RPBE run on a single Cu adatom on Co(0001) with Au in a quarter of its top layer (remark: the added element's arrangement is assumed) finished: dTS(ad–Co), shortest, lowest-barrier hop = 2.27 Å, transition-state height above the clean surface's topmost atom, for the lowest-barrier hop = 1.57 Å, net Bader charge at the saddle point of the lowest-energy hopping path = 0.17 e, absolute Hirshfeld spin moment of the adatom at the saddle point of the easiest hop = 0.04 μB
HSE06 on r2SCAN geometries run on GaN in P6₃mc, wurtzite phase, under pure shear stress on the (0001) plane in the [2-1-10] direction (remark: the same calculation in r2SCAN missed its lab check) finished: estimated ideal shear strength (ISS) at the peak strain from r2SCAN = 20.0 GPa